Calculated properties

| crystal | space group | case | theory | remark | mean electron mass [m_e] |
|---|---|---|---|---|---|
| Sr2ZrSnO6 | I4/m | biaxially strained by +2% in the (110) plane | PW91 | doubtful | 0.49 |